We ran r2SCAN+D3(BJ) on trigonal Sn3S3Se2Te (space group P3m1) (biaxially strained by -0.8% in the (0001) plane) and found that its energy relative to the unstrained cell is 1.466 meV/atom and its mean in-plane stress, positive in tension is -1.110 GPa.

When C22H12Se4 (space group P-1) is calculated with DFT (LDA), the volume is 10.7 Å³/atom.